surface step Ru(acac)3* → Ru(CH3C(O)CHC(CH2)O)(acac)2* + H* on a slab of Ru(10-15) carrying 4.1 preadsorbed CH3 per nm², 1.69 nm² cell, acac: acetylacetonate by rev-vdW-DF2 (remark: this method missed its lab check on clean surfaces' barriers; any barrier to entering the layer is left out) => transition-state energy referenced to the vapor-phase reactant -2.36 eV
dissociation of adsorbed RhH(CO)4 into adsorbed Rh(CO)4 and H on CO-precovered Rh(111) (6.0 CO per nm²), cell cross-section 1.01 nm^2 by RPBE//rev-vdW-DF2 (remark: the layer rearranges into a higher form than its reference, and a lower one may exist; any barrier to entering the layer is left out) => transition-state energy referenced to the vapor-phase reactant -0.80 eV